DFT results

Within RPBE//rev-vdW-DF2, chd adsorbed on Mo(110) precovered with 8.0 Cl per nm² (1.12 nm² cell, chd: 1,3-cyclohexadiene) (remark: the same calculation in rev-vdW-DF2 missed its lab check on clean surfaces; it binds differently on the clean surface) is found to have a shift in adsorption energy vs. the clean surface (positive if weaker) of 1.23 eV. HCOO adsorbed on the MeCp-precovered Rh(111) surface (1.9 MeCp/nm²) (surface cell area 1.57 nm²) was studied in r2SCAN+rVV10//rev-vdW-DF2 (remark: the same calculation in rev-vdW-DF2 missed its lab check on clean surfaces; the slab's lower magnetic state isn't used; the clean surface's cell may differ in width), where its shift in adsorption energy vs. the clean surface (positive if weaker) equals -0.10 eV. Within RPBE//rev-vdW-DF2, RuCp2 adsorbed on Ru(10-15) precovered with 8.9 O per nm² (surface cell area 1.69 nm²) (remark: the same calculation in rev-vdW-DF2 missed its lab check on clean surfaces; the layer rearranges into a higher form than its reference, and a lower one may exist; an adsorbate's ring lies on the surface, and has nearly left its metal; an adsorbed state may be short-lived; the layer has a lower arrangement that the search missed; the search may have missed a lower arrangement of the layer) is found to have a shift in adsorption energy vs. the clean surface (positive if weaker) of 1.74 eV. Within optB88-vdW//rev-vdW-DF2, HCOO adsorbed on the MeCp-precovered Ir(211) surface (1.6 MeCp/nm²) (surface cell area 1.82 nm²) (remark: the same calculation in rev-vdW-DF2 missed its lab check on clean surfaces; the clean surface's cell may differ in width) is found to have a shift in adsorption energy vs. the clean surface (positive if weaker) of -0.03 eV.